Computed values

formula & space group & case & method & remark & γ_surf [J m⁻²] \\
\hline
CuTiGe (001) & #139 & 13.0 Å film & HSE12 & doubtful: it includes the strain energy of another functional's geometry & 1.65 \\
NiAs-type ScTe (112̄0) & - & 18.2 Å film & r2SCAN-L & doubtful: it includes the strain energy of another functional's geometry & 0.72 \\
Hf₂S₃ (010) & #12 & 5.3 Å film & MACE-MPA-0 (machine-learned potential) & - & 0.55 \\
CsO₃Br (112̄0) & #160 & 9.7 Å film & HSE06 hybrid DFT & - & 0.14 \\